Computed values

| crystal | space group | system | functional | result |
|---|---|---|---|---|
| LiAg₃I₄ | I4̄2m | - | DFT-r2SCAN | a 6.535 Å; c-axis lattice parameter 13.06 Å |
| CuAl4 | I4/mmm | Si substituting for Al (next to 12 Al), 1 in 20 | DFT-r2SCAN | a 2.796 Å; c-axis lattice parameter 18.79 Å; average nearest-neighbor distance at the 12-coordinate dopant site 2.807 Å; relative change in volume per atom -0.614 % |
| Sc₃VO₆ | R3̄ | Hf atom occupying a vanadium lattice site (Hf_V) (site 2 of 2), 1 out of 4 | DFT-r2SCAN | a 8.890 Å; c-axis lattice parameter 10.24 Å; average nearest-neighbor distance at the 6-coordinate dopant site 2.072 Å; relative change in volume per atom 1.897 % |
| V₂WB₆ | P6/mmm | Ti atom occupying a vanadium lattice site (Ti_V), 1 out of 6 | DFT-r2SCAN | a 5.237 Å; c-axis lattice parameter 3.106 Å; average nearest-neighbor distance at the 12-coordinate dopant site 2.339 Å; relative change in volume per atom 0.825 % |
| Mg2HfPt3 | P-3m1 | - | DFT-r2SCAN | a 4.559 Å; c-axis lattice parameter 11.09 Å |
| Heusler TiCo₂Al | Fm3̄m | Ni atom occupying a Co lattice site (Ni_Co), 1 out of 16 | DFT-PBEsol | a 5.766 Å; average nearest-neighbor distance at the 8-coordinate dopant site 2.504 Å; relative change in volume per atom 0.189 % |
| Y2S2Se | Immm | P substituting for S, 1 in 14 | DFT-r2SCAN | a 4.050 Å; lattice parameter b 5.404 Å; c-axis lattice parameter 12.66 Å; average nearest-neighbor distance at the 4-coordinate dopant site 2.784 Å; relative change in volume per atom 0.163 % |
| PtRh₄Ni₃ | Pmm2 | - | DFT-r2SCAN | a 2.660 Å; lattice parameter b 3.702 Å; c-axis lattice parameter 10.55 Å; crystallographic density Dx 12.52 g/cm³; mean NN distance 2.536 Å; Rh–neighbour distance averaged over the 12 closest atoms 2.648 Å |